DFT results

Within HISS, the Cl-for-O substitution in amorphous In-Ga oxide with 3 In to every 1 Ga (site-averaged, Fermi level at the conduction band minimum (n-type limit), ½Cl2 and ½O2 references) (remark: a learned potential made the glass; not checked against measurements; some sites trap no further electrons) is found to have an energy required to form the defect in charge state +1 of 2.48 eV.

Within RPBE//rev-vdW-DF2, MoCpN adsorbed on Mo/N-terminated β-Mo2N(001) (remark: the same calculation in rev-vdW-DF2 missed its lab check) is found to have a formation energy referenced to solid Mo and gas-phase CH4, NH3 and H2 of 6.43 eV.

Within r²SCAN, interstitial H near the interface of nitrided SiO2 on 4H-SiC(11-20) (5.3 Å into the 4H-SiC from interface 2, bonded to 1 C + 1 Si at charge +1, bonded to 4 Si at charge -1, Fermi level at the VBM of 4H-SiC, against H2 molecules) (remark: one site in one model; its depth differs with its charge; not checked against measurements) is found to have a formation energy of the -1 charge state of 3.82 eV.

self-trapped holes (peroxide, charge state +2) in amorphous In-Zn-O (In:Zn = 2:1) (on atoms within a few Å of an O site at the top of the valence band, originally bonded to Zn at 1.98 Å, Zn at 1.98 Å, In at 2.09 Å, In at 2.21 Å, Fermi level at the conduction band minimum, against the perfect film) was studied in HISS (remark: a learned potential made the glass; not checked against measurements, and a related check on crystals missed; one site in one model), where its energy required to form the defect in charge state +2 equals 3.40 eV.

the N-for-O substitution in amorphous Ga-Zn oxide with 5 Ga to every 1 Zn (on a threefold O site with Ga neighbors at 1.84, 1.92 and 1.96 Å in the pristine host, Fermi energy at the conduction band edge, with respect to ½N2 and ½O2) was studied in HISS (remark: a learned potential made the glass; not checked against measurements, and a related check on crystals missed; one site in one model), where its energy required to form the defect in charge state +1 equals 7.26 eV and its energy required to form the defect in charge state -1 equals 3.17 eV.

Within optB88-vdW//rev-vdW-DF2, AlCp adsorbed on Al-terminated γ-TiAl(110) (remark: the same calculation in rev-vdW-DF2 missed its lab check) is found to have a formation energy (against AlCp(g)) of -1.95 eV and an energy of formation from Al(s), CH4(g) and H2(g) of 4.64 eV.

Cl on O's site in amorphous InGaZnO4 (at an O site originally bonded to Ga at 1.82 Å, Zn at 2.01 Å, In at 2.11 Å, Fermi level at the conduction band minimum, against ½Cl2 and ½O2) was studied in HISS (remark: a learned potential made the glass; not checked against measurements; one site in one model; the ion has left its site, so it's more like an interstitial near a neutral vacancy), where its energy required to form the defect in charge state -1 equals 2.83 eV.

the Cl-for-O substitution in amorphous In-Zn oxide with 5 In to every 1 Zn (on a threefold O site with In neighbors at 2.09, 2.10 and 2.16 Å in the pristine host, Fermi energy at the conduction band edge, with respect to ½Cl2 and ½O2) was studied in HSE (remark: a learned potential made the glass; not checked against measurements; one site in one model; may include the glass's own relaxation; includes a lasting rearrangement of the glass), where its energy required to form the defect in charge state +1 equals 1.17 eV.